DFT results

Q: What does LDA give for In (space group I4/mmm) (+1% biaxial strain in the (001) plane)?
A: The resistivity times mean free path, ρλ (in the basal plane) is 7.015 10⁻¹⁶ Ω m² and the resistivity times mean free path, ρλ (along c) is 7.560 10⁻¹⁶ Ω m².

Q: What does PET-OMAD-S (machine-learned potential) give for half-Heusler NbRuSb (space group F-43m)?
A: The bulk modulus is 167 GPa.